Simulation summary

[Si(C2O4)2(OH)2]²⁻ dianion in the aqueous phase, octahedral, singlet, ligand bound by 4 carboxyl O; ligand, in any protonation state: oxalate | B3LYP-D4/C-PCM with no outer waters | shortest Si–O(carboxyl) bond length 1.833 Å | longest Si–O(carboxyl) bond length 1.873 Å | d(Si–OH) 1.703 Å